Q: What does HSE06 ΔSCF on r2SCAN geometries give for a Hf–Ge defect pair (Hf_Zr–Ge_Zr) in monoclinic ZrO2 (charge -2, atom: Ge with 3 O at 1.94 to 2.03 Å, part of the defect) (remark: such values missed their lab check)?
A: The Ge 2p core-level shift with respect to Ge_Zr in the 0 charge state is -2.28 eV.

Task: estimate the HSE06 ΔSCF on r2SCAN geometries result for a Si–Ge defect pair (Si_Al–Ge_Al) in wurtzite AlN (space group P63mc) (charge 0, atom: Ge with 3 N at 2.00 to 2.02 Å, part of the defect) (remark: such values missed their lab check).
Answer: Ge 2p core-level shift with respect to Ge_Al in the +1 charge state -2.21 eV

Task: estimate the PBEsol ΔSCF on HSE06 geometries result for a Ge atom (bonded to 4 Ge at 2.43 to 2.46 Å; 2.8 Å from the defect's centre; 8.0 Å into the Ge from the interface) at interstitial H (charge -1; 7.8 Å into the Ge from the interface) in a stack of GeO2 on (001) germanium (remark: atoms' shifts narrowly missed their lab check; one small model of the interface).
Answer: Ge 2p core-level shift relative to the mean binding energy inside defect-free Ge -0.33 eV, Ge 2p initial-state shift with respect to the average binding energy in the interior of the germanium without the defect -0.29 eV and core-hole relaxation contribution to the Ge 2p photoelectron binding-energy shift, with zero at the mean line inside the defect-free germanium -0.04 eV

Q: What does PBEsol ΔSCF on HSE06 geometries give for a Ge atom (bonded to 4 Si at 2.41 to 2.70 Å; 2.1 Å from the defect's centre; 7.4 Å into the Si0.75Ge0.25 from the interface) at a Ge vacancy (charge -2; 6.3 Å into the Si0.75Ge0.25 from the interface) in a stack of SiO2/strained-Si0.75Ge0.25(001) (in-plane lattice constant of Si) (remark: atoms' shifts narrowly missed their lab check; one small model of the interface; the alloy is an ordered stand-in)?
A: The Ge 2p core-level shift (CLS) referenced to the same atom in the defect-free cell is -0.95 eV, the Ge 2p initial-state shift referenced to the same atom without the defect is -0.86 eV and the contribution of final-state screening to the germanium 2p XPS shift compared with the same atom without the defect is -0.09 eV.

Task: estimate the r2SCAN ΔSCF result for a Ge–F defect pair (Ge_Si–F_C) in 4H-SiC (space group P63mc) (4H polytype, charge -1, on the C site with 4 Si at 1.88 to 1.90 Å and the Si site with 4 C at 1.88 to 1.89 Å, atom: Ge with 3 C at 1.95 to 2.06 Å and 1 F at 2.48 Å, part of the defect) (remark: such values missed their lab check).
Answer: Ge 2p core-level shift with respect to Ge_Si in the 0 charge state -0.92 eV, initial-state contribution to the Ge 2p core-level shift relative to substitutional Ge on the Si site in charge state 0 -0.62 eV and final-state contribution to the Ge 2p core-level shift relative to Ge on the Si site in charge state 0 -0.30 eV

Q: What does r2SCAN ΔSCF on HSE06 geometries give for a Ge atom (bonded to 3 Si at 2.40 to 2.69 Å and 1 Ge at 2.45 Å; 3.5 Å from the defect's centre; 4.7 Å into the Si0.5Ge0.5 from the interface) at a Ge vacancy (charge -2; 2.1 Å into the Si0.5Ge0.5 from the interface) in a stack of pseudomorphic Si0.5Ge0.5 on Si(001) (remark: atoms' shifts narrowly missed their lab check; one small model of the interface)?
A: The Ge 2p core-level shift (CLS) referenced to the same atom in the defect-free cell is -0.85 eV.

Q: What does PBEsol ΔSCF on HSE06 geometries give for a Ge atom (bonded to 1 F at 1.72 Å, 1 O at 1.85 Å and 2 Ge at 2.46 to 2.50 Å; bonded to the added F; 0.6 Å into the Ge from the interface) at a Ge dangling bond (backed by two Ge and one O) with added F (charge 0; 0.2 Å into the amorphous HfO2 from the interface) in a stack of HfO2 on (001) germanium (remark: atoms' shifts narrowly missed their lab check; one small model of the interface)?
A: The Ge 2p core-level shift (CLS) referenced to the same atom in the defect-free cell is 0.52 eV, the Ge 2p initial-state shift referenced to the same atom without the defect is 0.32 eV and the contribution of final-state screening to the germanium 2p XPS shift compared with the same atom without the defect is 0.20 eV.

Q: What does r2SCAN ΔSCF on HSE06 geometries give for a Ge atom (bonded to 1 F at 1.77 Å, 1 O at 1.89 Å and 2 Ge at 2.45 to 2.54 Å; bonded to the added F; 0.1 Å into the amorphous Al2O3 from the interface) at a Ge dangling bond (backed by three Ge) with added F (charge 0; 0.4 Å into the amorphous Al2O3 from the interface) in a stack of Al2O3 on (001) germanium (remark: atoms' shifts narrowly missed their lab check; one small model of the interface; the defect has rebonded away from its first site; includes this model's interface dipole)?
A: The Ge 2p core-level shift relative to the mean binding energy inside defect-free Ge is 0.60 eV.

Task: estimate the r2SCAN ΔSCF result for Ge incorporated on the Zn sublattice in zinc-blende ZnS (space group F-43m) (charge +2, atom: Ge with 4 S at 2.26 Å, part of the defect) (remark: such values missed their lab check).
Answer: Ge 2p core-level shift with respect to Ge_Zn in the 0 charge state 2.42 eV, initial-state contribution to the Ge 2p core-level shift relative to substitutional Ge on the Zn site in charge state 0 2.62 eV and final-state contribution to the Ge 2p core-level shift relative to Ge on the Zn site in charge state 0 -0.20 eV